| Crystal | Case | Theory | Remark | Segregation energy from the same defect in bulk NiSi (negative if bound) [eV] |
|---|---|---|---|---|
| diffusion of the interstitial O along the coincidence interface of Pnma NiSi(010) with two sheets of graphene | matched at 4:21 surface cells, rotated by 12.6°, graphene strained by 2.4% and 1% | RPBE+D4 | the same calculation in r2SCAN missed its lab check; an idealized interface; some host atoms leave their sites in the lowest form | -3.79 |
| F interstitial transport along the (011) twin in MnP-structured NiSi | - | DFT (PBEsol) | not checked against measurements; some host atoms leave their sites in the lowest form | -0.62 |